First-principles data

Within r²SCAN, neutral S_Ge in MgGeCS in Pmm2, no. 25 (simulation box of 32 atoms) is found to have a calculated largest eigenvalue gap in the neighborhood of the Fermi level of 0.748 eV and a calculated HOMO-LUMO gap of 0.748 eV.